DFT results

monoclinic ZrO2 [P21/c], Ge on Zr's site next to Si on Zr's site by HSE (remark: some electrons of Ge_Zr–Si_Zr(-4) may be the host's own; a level of Ge_Zr–Si_Zr may be missing) => metastable (4-/3-) defect level above the top of the valence band 5.15 eV, metastable (4-/3-) defect level below the bottom of the conduction band 0.13 eV
rhombohedral perovskite lanthanum aluminate, pair made of oxygen-site nitrogen and aluminum-site hafnium (N_O–Hf_Al) by r²SCAN (remark: Hf_Al–N_O(+4) has rearranged away from the named sites; Hf_Al–N_O(+4) may not be converged) => metastable (3+/4+) defect level above the top of the valence band 0.14 eV